According to r²SCAN, a neutral Ce vacancy (V_Ce) in K2CeO3 (C2/m, monoclinic) (Ce-rich) has a defect formation energy of 14.08 eV.
According to r²SCAN, a neutral Lu vacancy (V_Lu) in LuAlO3 perovskite (Lu-rich) has a defect formation energy of 13.85 eV.
At the r2SCAN+rVV10 level, a neutral N vacancy (V_N) in Sr3BSbN2 (Pnma, orthorhombic) (N-rich) shows a defect formation energy of 3.39 eV.
At the r2SCAN+rVV10 level, a neutral Cd vacancy (V_Cd) in CdInAsTe (Pmn21, orthorhombic) (Cd-rich) shows a defect formation energy of 2.37 eV.
At the r2SCAN+rVV10 level, a neutral Hg vacancy in Hg4TeSe2S (I-42m) (Hg-rich) shows a defect formation energy of 1.47 eV.
At the r²SCAN level, a neutral Sr vacancy (V_Sr) in SrIr2BeB (I4mm, tetragonal) (Sr-rich) shows a defect formation energy of 3.49 eV.
At the r²SCAN level, a neutral La vacancy (V_La) in LaAgSb2 (P4/nmm, tetragonal) (La-rich) shows a defect formation energy of 5.26 eV.
According to r²SCAN, a neutral Bi vacancy (V_Bi) in NaBiS2 (P41212, tetragonal) (Bi-rich) has a defect formation energy of 3.29 eV.
At the r2SCAN+rVV10 level, a neutral S vacancy (V_S) in ZrSnS3 (R-3, rhombohedral) (S-rich) shows a defect formation energy of 3.08 eV.
According to r2SCAN+U, a neutral O vacancy (Vac_O) in Li3VO4 (I-42m, tetragonal) (O-rich) has a defect formation energy of 5.72 eV.
According to r²SCAN, a neutral O vacancy (V_O) in C-type Nd2O3 (O-rich) has a defect formation energy of 6.66 eV.
According to r²SCAN, a neutral Sb vacancy (V_Sb) in Y5Ru2Sb (I4/mcm, tetragonal) (Sb-rich) has a defect formation energy of 3.15 eV.
At the r²SCAN level, a neutral Al vacancy (V_Al) in Ba7CuAl17Se32 (P1, triclinic) (Al-rich) shows a defect formation energy of 0.26 eV.
According to r2SCAN+rVV10, a neutral Te vacancy (V_Te) in Ca8MgCd3As4Te6 (P-3m1, trigonal) (Te-rich) has a defect formation energy of 4.53 eV.
At the r²SCAN level, a neutral Mg vacancy (V_Mg) in Mg2RuSi2 (C2/m, monoclinic) (Mg-rich) shows a defect formation energy of 1.84 eV.
At the r²SCAN level, a neutral O vacancy (V_O) in Sr2CrWO6 (I4/m, tetragonal) (O-rich) shows a defect formation energy of 5.76 eV.
At the r²SCAN level, a neutral S vacancy in La3AsS3 (R3c) (S-rich) shows a defect formation energy of 4.47 eV.
According to r2SCAN+rVV10, a neutral Se vacancy (V_Se) in Na4AlSe3 (C2/m, monoclinic) (Se-rich) has a defect formation energy of 4.07 eV.
At the r²SCAN level, a neutral O vacancy (V_O) in SrAcMgAsO6 (P4/nmm, tetragonal) (O-rich) shows a defect formation energy of 4.49 eV.
According to r²SCAN, a neutral C vacancy in hexagonal WC (P-6m2) (C-rich) has a defect formation energy of 2.61 eV.
At the r²SCAN level, a neutral Pt vacancy (V_Pt) in CePt8 (I4/mmm, tetragonal) (Pt-rich) shows a defect formation energy of 0.39 eV.
According to r²SCAN, a neutral Bi vacancy (V_Bi) in BiFeBr4 (P4/nnc, tetragonal) (Bi-rich) has a defect formation energy of 0.63 eV.
At the r²SCAN level, a neutral Y vacancy (V_Y) in Y2NiOs3Si4 (P-4m2, tetragonal) (Y-rich) shows a defect formation energy of 4.83 eV.
According to r²SCAN, a neutral O vacancy (V_O) in NbO(AsO4) (Pnma, orthorhombic) (O-rich) has a defect formation energy of 2.28 eV.